{"compound": "AlHg₃La", "space_group": "I4mm", "system": "+1% biaxial strain parallel to (001)", "method": "SevenNet-l3i5 (machine-learned potential)", "remark": "without LO-TO splitting", "top zone-centre optical mode [1/cm]": 271}
{"compound": "Cl₃P", "space_group": "P6₃", "system": "pressurized to 1 GPa", "method": "r2SCAN+D3(BJ)", "calculated direct band gap [eV]": 4.176}